Computed values

Within LDA, PtNi6 (C2/m) is found to have a formation enthalpy of 0.00 eV per atom. ferroelectric LiNbO3 was studied in LDA, where its unit cell dimension a equals 5.072 Å and its c-axis length equals 13.69 Å. In the lab, it shows a = 5.148, c = 13.863 Å (297 K). Neutral antimony on the palladium site in sudburyite (PdSb) (P6_3/mmc) (supercell of 32 atoms) was studied in GGA-PBEsol, where its near-Fermi-level density of states (DOS, window half-width ≈ 0.4 eV) equals 0.449 states/eV per atom. A nanosheet of HfSTe was studied in HSE, where its electron affinity (EA) equals 4.53 eV. FeSi-type CoGe was studied in GGA-PBEsol (remark: doubtful: it includes the strain energy of another functional's geometry), where its formation enthalpy equals -0.30 eV per atom. The (111) face of vacancy-ordered double perovskite Cs2SnBr6 (film 12.5 angstroms in thickness) was studied in PBE+D3, where its electron affinity (EA) equals 4.59 eV. Within r²SCAN, SnPtS4 (P3m1) is found to have a calculated largest gap near EF of 1.006 eV and a calculated electronic gap between occupied and empty levels of 1.006 eV. Within PBE+D3(BJ), a neutral selenium interstitial in W3MoSe4Te4 (Cm) (vs. pure elements, 24 atoms/cell) is found to have an E_f of 3.63 eV.